* W3Ta8Mo (#71), at p = 4 GPa: r2SCAN meta-GGA (remark: without LO-TO splitting) highest-frequency Γ mode without LO–TO splitting 223 cm^-1
* TaSnS3Se (#156): rVV10 (remark: without LO-TO splitting) highest-frequency Γ mode without LO–TO splitting 339 cm^-1
* Cu2CdSiSe3Te (#8): DFT (PBEsol) (remark: without LO-TO splitting) highest-frequency Γ mode without LO–TO splitting 389 cm^-1
* Ba3GeO5 (P-43m): SevenNet-l3i5 (machine-learned potential) (remark: without LO-TO splitting) highest-frequency Γ mode without LO–TO splitting 683 cm^-1